NaCl-type UN by r2SCAN meta-GGA → spin moment at the U site 1.55 μB; vs measured: ordered moment 0.75 μB (for U)
w-AlN by HSE06 hybrid DFT → calculated Eg^dir 5.61 eV; vs measured: band gap 6.2 eV (wurtzite, 298 K)